At the r2SCAN+rVV10 level, Sr2Pb6La4V5S22 (No. 2) shows a volume of 22.7 Å³/atom.
According to r2SCAN meta-GGA, Cd3Sn (No. 59) has a volume of 24.3 Å³/atom.
At the r2SCAN meta-GGA level, Sc2Co3Ga (No. 166) shows a volume of 14.6 Å³/atom.
According to r2SCAN meta-GGA, Ir3Be2Al (P-3m1) has a volume of 11.8 Å³/atom.
According to r2SCAN+rVV10, Zn2GeTe4 (No. 82) has a volume of 29.6 Å³/atom.
According to r2SCAN meta-GGA, NaCa2Hf5Al6C10 (No. 164) has a volume of 13.9 Å³/atom.
According to r2SCAN meta-GGA, ZnMnN2 (No. 1) has a volume of 11.2 Å³/atom.
According to r2SCAN meta-GGA, Dy2ZnGa2O7 (No. 58) has a volume of 12.2 Å³/atom.